DFT results

With r2SCAN, we obtain for Au_Pd in BaPd3Ga2 (#191) (1 in every 18 substituted) a density of states within about 0.4 eV of the Fermi level of 0.351 states/eV per atom.